DFT results

At the r2SCAN level, AuSn (Fm-3m, cubic) shows an Au 5d PDOS per atom integrated over occupied states of 9.6, a centre of gravity of the occupied Au 5d states with respect to the Fermi energy of -4.90 eV, a Sn 5s PDOS per atom integrated over occupied states of 1.7, a centre of gravity of the occupied Sn 5s states with respect to the Fermi energy of -6.98 eV, a Sn 5p PDOS per atom integrated over occupied states of 2.5 and a centre of gravity of the occupied Sn 5p states with respect to the Fermi energy of -3.44 eV.
According to r2SCAN, Be4H7Cl (Pmn21, orthorhombic) has a H 1s PDOS per atom integrated over occupied states of 1.1, a DOS-weighted average of E − E_VBM over occupied H 1s states of -2.22 eV, a Cl 3p PDOS per atom integrated over occupied states of 5.3 and a DOS-weighted average of E − E_VBM over occupied Cl 3p states of -1.64 eV.
According to r2SCAN+rVV10, Na3Bi (Fm-3m) has a Bi 6s PDOS per atom integrated over occupied states of 1.8, a DOS-weighted average of E − E_VBM over occupied Bi 6s states of -9.70 eV, a Bi 6p PDOS per atom integrated over occupied states of 4.7 and a DOS-weighted average of E − E_VBM over occupied Bi 6p states of -1.11 eV.
At the r2SCAN level, La2RhPt3As4 (P-4m2) shows a La 5d PDOS per atom integrated over occupied states of 2.1, a centre of gravity of the occupied La 5d states with respect to the Fermi energy of -3.00 eV, a La 4f PDOS per atom integrated over occupied states of 0.2, a centre of gravity of the occupied La 4f states with respect to the Fermi energy of -2.02 eV, a Rh 4d PDOS per atom integrated over occupied states of 8.3 and a centre of gravity of the occupied Rh 4d states with respect to the Fermi energy of -2.30 eV.
According to r2SCAN, Sc2WMoC3 (Cm) has a C 2p PDOS per atom integrated over occupied states of 3.3 and a centre of gravity of the occupied C 2p states with respect to the Fermi energy of -3.86 eV.
According to r2SCAN, Sc8Cu2Ag (C2/m) has a Sc 3d PDOS per atom integrated over occupied states of 1.9, a centre of gravity of the occupied Sc 3d states with respect to the Fermi energy of -1.09 eV, a Cu 3d PDOS per atom integrated over occupied states of 9.7, a centre of gravity of the occupied Cu 3d states with respect to the Fermi energy of -3.28 eV, an Ag 4d PDOS per atom integrated over occupied states of 9.7 and a centre of gravity of the occupied Ag 4d states with respect to the Fermi energy of -5.39 eV.
At the r2SCAN level, BaPt2Ga2 (P4/nmm, tetragonal) shows a Ga 4p PDOS per atom integrated over occupied states of 2.2 and a centre of gravity of the occupied Ga 4p states with respect to the Fermi energy of -3.34 eV.
At the r2SCAN level, U3Al2Si3 (I4cm, tetragonal) shows a U 6d PDOS per atom integrated over occupied states of 2.9, a centre of gravity of the occupied U 6d states with respect to the Fermi energy of -2.78 eV, a U 5f PDOS per atom integrated over occupied states of 2.9, a centre of gravity of the occupied U 5f states with respect to the Fermi energy of -0.63 eV, an Al 3p PDOS per atom integrated over occupied states of 1.8 and a centre of gravity of the occupied Al 3p states with respect to the Fermi energy of -3.33 eV.
At the r2SCAN level, Sc4Ru2CuZn (R-3m, rhombohedral) shows a Sc 3d PDOS per atom integrated over occupied states of 1.9, a centre of gravity of the occupied Sc 3d states with respect to the Fermi energy of -1.98 eV, a Ru 4d PDOS per atom integrated over occupied states of 7.6, a centre of gravity of the occupied Ru 4d states with respect to the Fermi energy of -2.04 eV, a Cu 3d PDOS per atom integrated over occupied states of 9.7 and a centre of gravity of the occupied Cu 3d states with respect to the Fermi energy of -3.46 eV.
According to r2SCAN+rVV10, Li2CaGeCl6 (C2/c, monoclinic) has a Ge 4s PDOS per atom integrated over occupied states of 1.9, a DOS-weighted average of E − E_VBM over occupied Ge 4s states of -5.30 eV, a Ge 4p PDOS per atom integrated over occupied states of 1.5, a Cl 3p PDOS per atom integrated over occupied states of 5.6 and a DOS-weighted average of E − E_VBM over occupied Cl 3p states of -2.28 eV.
At the r2SCAN level, Nb6Mo5Ru (Immm) shows a Nb 4d PDOS per atom integrated over occupied states of 4.1, a centre of gravity of the occupied Nb 4d states with respect to the Fermi energy of -2.32 eV, a Mo 4d PDOS per atom integrated over occupied states of 5.3, a centre of gravity of the occupied Mo 4d states with respect to the Fermi energy of -2.11 eV, a Ru 4d PDOS per atom integrated over occupied states of 7.2 and a centre of gravity of the occupied Ru 4d states with respect to the Fermi energy of -2.84 eV.
According to r2SCAN, hexagonal YGaO3 (P63cm, hexagonal) has an Y 4d PDOS per atom integrated over occupied states of 1.2, a DOS-weighted average of E − E_VBM over occupied Y 4d states of -2.15 eV, a Ga 4s PDOS per atom integrated over occupied states of 0.6, a DOS-weighted average of E − E_VBM over occupied Ga 4s states of -5.13 eV, a Ga 4p PDOS per atom integrated over occupied states of 0.7 and a DOS-weighted average of E − E_VBM over occupied Ga 4p states of -2.98 eV.